At the r²SCAN level, trigonal Ir8Fe7 in P-3m1 shows a density ρ of 15.88 g cm⁻³, an E_compound − E_competing phases of 80 meV/atom, a cohesive energy (E_coh) of 6.09 eV atom⁻¹ and a density of states at the Fermi level of 0.44 per eV per atom.